First-principles data

* β-Si3N4 (P63/m), Si on N's site next to a vacancy of N, charge -1, spin 1/2, on the N site with 3 Si at a mean 1.74 Å and the N site with 3 Si at a mean 1.74 Å, about C1 symmetry, nucleus: Si with 3 N at 1.74 to 1.78 Å and 1 Si at 2.21 Å, 4.73 Å from the atom with the most spin: r2SCAN on HSE06 geometries (remark: this charge is never the stable one) site spin magnetisation (Voronoi-cell integration) 0.108 electrons
* amorphous In₂O₃, O atom (bonded to 3 In; to 4 In without the defect; 2.91 Å from the defect) at an O vacancy holding one H (charge +1; as H on metal; the missing O was bonded to 4 In; nearest metals In at 2.2 Å, In at 2.2 Å, In at 2.4 Å, In at 2.6 Å and In at 3.6 Å): DFT (r2SCAN) (remark: such values missed their lab check; a learned potential made the glass; includes a lasting rearrangement of the glass) ¹⁷O QCC (C_Q) 4.37 MHz, electric field gradient asymmetry parameter 0.60
* the aqueous cleavage of the Si-H bond of Si(SiH3)(PH2)(OH)-H (a cluster model of silicon with phosphorus) by F⁻, 3 further explicit waters, etchant at 1 mol/L, associative path: ωB97M-V/C-PCM//B3LYP-D4 (remark: this method missed its lab check) Gibbs free energy of association of the separated reactants into the reactant complex at 25 °C 19.2 kJ/mol, Gibbs energy of activation Δ‡G for TS1 measured from the isolated reactants (formation of the Si-F bond, 25 °C) 36.7 kJ/mol, relative free energy ΔG of the adduct IM1 at 25 °C (separated reactants taken as zero) 20.1 kJ/mol, ΔG(IM2) relative to isolated reactants (bond cleaved, new group on central atom, T = 25 °C) 69.9 kJ/mol, Gibbs free energy of TS3 (2 H transfers) relative to the separated reactants at 25 °C 71.9 kJ/mol, free energy of the product complex with respect to the isolated reactants at 25 °C -54.9 kJ/mol
* half-Heusler ZrNiBi, r2SCAN-relaxed structure: r2SCAN + Boltzmann transport with a constant mean free path (remark: not checked against measurements) Δρ⊥/ρ0 (orbital, averaged over three axes, Bλ = 100 T·nm) 0.65 %, Δρ⊥/ρ0 (orbital, averaged over three axes, Bλ = 1000 T·nm) 11 %, orbital magnetoresistance with field parallel to current (average of three axes, B times mean free path = 100 T nm) 0.45 %, orbital magnetoresistance with field parallel to current (average of three axes, B times mean free path = 1000 T nm) 5.5 %
* the reaction Ru(C2H5)Cp(CO)2* → Ru(cyclo[CCHCHCHCH])(C2H5)(CO)2* + H* on Ru(0001): optB88-vdW//rev-vdW-DF2 (remark: the same calculation in rev-vdW-DF2 missed its lab check) activation energy from the adsorbed reactant 0.30 eV, apparent activation energy relative to the gas-phase reactant -2.34 eV
* zincite (ZnO), iron at the zinc position, charge +1, spin 5/2, about C3v symmetry, nucleus: O with 4 Zn at 1.96 to 2.00 Å, 3.21 Å from the atom with the most spin: r2SCAN on HSE06 geometries electric quadrupole interaction constant eQV_zz/h of O-17 0.22 MHz, site spin magnetisation (Voronoi-cell integration) -0.001 electrons
* bare W(110) slab, reaction SiH2(NEt2)2 → SiH2(NEt2)* + NEt2* (SiH2(NEt2)2 = bis(diethylamino)silane) at a full inhibitor layer of (dimethylamino)trimethylsilane (bound by SiMe3(NMe2) → SiC5H14N* + ½ H2; 2.0 per nm²), 10 Pa gas pressure, 1.48 nm² cell: transition-state theory on r2SCAN+rVV10 (remark: not checked against measurements; from a constrained structure, not a true saddle; other bonds change too; the inhibitors move aside, over an unknown barrier; the top may be a constrained point on the way into the layer; with estimated vibrations) log10(net TOF / s⁻¹) at 150 °C, without competing reactions 0.8, log10(net TOF / s⁻¹) at 250 °C, without competing reactions 0.0, log10(net TOF / s⁻¹) at 350 °C, without competing reactions -0.6
* InGaZnO₄ (amorphous, quench rate = 3 K/ps), O atom (bonded to 1 In and 3 Zn at 1.99 to 2.13 Å), quenched sample no. 7, free of defects: r2SCAN with semicore states (remark: such values missed their lab check; a learned potential made the glass) ¹⁷O QCC (C_Q) 2.47 MHz
* 4H-SiC (P6₃mc), lead at the carbon position, polytype 4H, site C_h, charge state 0: DFT (r2SCAN) Pb self-force constant along the softest principal axis 26.1 eV/Å², intermediate principal value of the onsite force-constant tensor Φii of the lead atom 27.2 eV/Å², on-site force constant of Pb along the stiffest direction 27.2 eV/Å²
* 2H-WS2 (P63/mmc), interstitial Ni: r2SCAN+rVV10 with HSE06 band edges (remark: a lower state may be missing; a further charge may be stable) upper limit of the stable charge-state range 1 e, minimum stable charge state 0.00 e
* F-43m 3C-SiC with Ge impurities filling 3.12% of the C sites (N_Ge = 1.5×10²¹ cm⁻³), regularly spaced neutral dopants, constrained to the pristine r2SCAN cell, no SO coupling: LAK on r2SCAN geometries (remark: not checked against measurements) ΔEC on doping, lowest sublevel of the split edge -0.252 eV, CB-edge spectral weight in the lowest split level 32 %, doping-induced energy shift of the second level from the bottom of the split CB edge manifold 0.064 eV, spectral weight of the first excited sublevel of the split conduction band minimum (CBM) 66 %
* zinc blende AlN with Ca on 8.33% of the cation sites and Zr on 8.33% of the cation sites, stress-free, one quasi-random Al40Ca4Zr4N48 cell: r2SCAN+rVV10 (remark: the same calculation in HSE06 missed its lab check) theoretical band gap (counting any defect levels) 2.3 eV
* oxygen vacancy in amorphous mixed In–Zn oxide, metal ratio In:Zn = 1:3, Fermi energy at EC, chemical potential set by ½O₂: HSE06 (relaxed in HSE06) (remark: a learned potential made the glass; not checked against measurements) inter-sample standard deviation of the lowest formation energy plus the long-range migration barrier, charge state +2 0.31 eV
* clean Si(001)-2×1 with rebonded SB steps, reaction H2O(g) → OH* + H* (dissociative adsorption) at two neighbouring rebonded atoms at a step's foot (bare Si and bare Si), 4.73 nm² cell: RPBE//r2SCAN+rVV10 (remark: r2SCAN+rVV10 missed its lab check on barriers; a structure isn't fully relaxed; its electronic state is in doubt; the steps were kept buckled, though a level form with spins is lower in some methods) reverse reaction barrier 1.92 eV
* decomposition of chemisorbed or physisorbed CH₃F to surface-bound CH₃ and F on Al/Ir-terminated IrAl(110): optB88-vdW//rev-vdW-DF2 (remark: not checked against measurements) reaction energy with each species adsorbed separately -1.10 eV
* substitutional Cl on the O site in amorphous Ga-Zn-O (Ga:Zn = 1:5), O site with d(O–Ga) = 1.82 Å and d(O–Zn) = 1.94, 2.07, 2.11 Å in the defect-free cell: DD-PBE0 (remark: a learned potential made the glass; not checked against measurements; one site in one model; the ion has left its site, so it's more like an interstitial near a neutral vacancy) trap depth Ec − Et (1+/1-) 0.47 eV